DFT results

When the reaction Y-O-H* + ZnEt2 → Y-O-ZnEt* + C2H6 (next cycle's ligand exchange; following O-H* + YCp3 → O-Y(C5H5)2* + CpH and then O-Y(C5H5)2* + H2O → O-Y(C5H5)(OH)* + CpH and then O-Y(C5H5)(OH)* + H2O → O-Y(OH)2* + CpH; the grafted Y is bonded to three O and one OH of the surface) on (101)-oriented alpha-cristobalite SiO2 with a silanol number of 4.9 OH/nm2 (all single silanols) (1.63 nm² supercell) is calculated with r2SCAN+rVV10 (remark: a surface group had already gained or lost an atom, unlike in the equation; the reference surface relaxed to a lower form; the starting fragment isn't quite the equation's), the TS bond length of the new H-C bond is 1.43 Å, the TS bond length of the new Zn-O bond is 1.96 Å, the saddle-point distance R(O···H) of the bond broken in the reaction is 1.25 Å, the saddle-point distance R(Zn···C) of the bond broken in the reaction is 2.19 Å and the transition-state ν_imag (lower bound) is 1393 1/cm.

We ran r2SCAN+rVV10 on the reaction O-H* + Y(MeCp)3 → O-Y(MeCp)2* + MeCpH (first ligand exchange) on hydroxylated bixbyite Y2O3(111), with 3.1 bridging OH per nm² (1.94 nm² cell) and found that its d(H–C) at the TS (bond formed) is 1.36 Å, its d(Y–O) at the TS (bond formed) is 2.18 Å, its transition-state interatomic distance of the O–H bond broken in the reaction is 1.36 Å, its TS bond length r(Y–C), shortest of 5 bonds broken in the reaction is 2.74 Å, its TS bond length r(Y–C), longest of 5 bonds broken in the reaction is 3.87 Å and its lower bound on the magnitude of the imaginary frequency at the transition state is 1242 1/cm.

We ran r2SCAN+rVV10 on the reaction O-H* + MgCp2 → O-Mg(C5H5)* + CpH (first ligand exchange) on hydroxylated monoclinic HfO2(-111), with 2.3 terminal OH, 2.3 bridging OH and 2.3 H2O per nm² (1.31 nm² cell) and found that its d(H–C) at the TS (bond formed) is 1.44 Å, its d(Mg–O) at the TS (bond formed) is 1.96 Å, its transition-state interatomic distance of the O–H bond broken in the reaction is 1.22 Å, its TS bond length r(Mg–C), shortest of 5 bonds broken in the reaction is 2.38 Å, its TS bond length r(Mg–C), longest of 5 bonds broken in the reaction is 3.32 Å and its lower bound on the magnitude of the imaginary frequency at the transition state is 944 1/cm.

When the reaction O-H* + InMe3 → O-InMe2* + CH4 (first ligand exchange) on Si(111), with one OH on each top Si atom (1.15 nm² cell) is calculated with r2SCAN+rVV10, the TS bond length of the new H-C bond is 1.49 Å, the TS bond length of the new In-O bond is 2.28 Å, the saddle-point distance R(O···H) of the bond broken in the reaction is 1.16 Å, the saddle-point distance R(In···C) of the bond broken in the reaction is 2.42 Å and the transition-state ν_imag (lower bound) is 992 1/cm.

When the reaction O-H* + InMe3 → O-InMe2* + CH4 (first ligand exchange) on hydroxylated rutile SnO2(110) with 4.7 terminal OH and 4.7 μ-OH per nm² (1.29 nm² surface cell) is calculated with r2SCAN+rVV10 (remark: other bonds change too; sensitive to the slab's thickness), the d(H–C) at the TS (bond formed) is 1.55 Å, the d(In–O) at the TS (bond formed) is 2.20 Å, the transition-state interatomic distance of the O–H bond broken in the reaction is 1.15 Å, the transition-state interatomic distance of the In–C bond broken in the reaction is 2.37 Å and the lower bound on the magnitude of the imaginary frequency at the transition state is 664 1/cm.

We ran r2SCAN+rVV10 on the reaction Si-H* + MgCp2 → Si-Mg(C5H5)* + CpH (ligand exchange on a hydrogen-ended surface) on H-terminated Si0.5Ge0.5(100)-(2×1) with one H per dimer atom (1.22 nm² surface cell) (remark: one random arrangement of the alloy) and found that its d(H–C) at the TS (bond formed) is 1.43 Å, its d(Mg–Si) at the TS (bond formed) is 2.88 Å, its transition-state interatomic distance of the Si–H bond broken in the reaction is 1.80 Å, its TS bond length r(Mg–C), shortest of 5 bonds broken in the reaction is 2.38 Å, its TS bond length r(Mg–C), longest of 5 bonds broken in the reaction is 3.02 Å and its lower bound on the magnitude of the imaginary frequency at the transition state is 807 1/cm.